Simulation summary

trigonal Zn<sub>4</sub>Li<sub>5</sub> (P-3m1) by DFT-r2SCAN -> room-temperature resistivity 11.3 μΩ·cm
rhombohedral LuLaSbTe (R3m) by DFT-PBEsol -> room-temperature resistivity 20.3 μΩ·cm